Calculations on the gas-phase ion-pair formation e⁻ + SnMe(NH2)3 → Sn(NH2)3⁺ + CH3⁻ + e⁻ with B2GP-PLYP-D3(BJ)//ωB97X-D3(BJ) (remark: not checked against measurements; a structure keeps a stray imaginary mode) yield a thermodynamic threshold energy at 0 K of 9.36 eV. With r2SCAN-D4//ωB97X-D3(BJ), we obtain for the formation of the MoCl3⁺/Br⁻ ion pair in electron collisions with free MoCl3Br molecules (remark: not checked against measurements) a thermodynamic threshold energy at 0 K of 8.53 eV.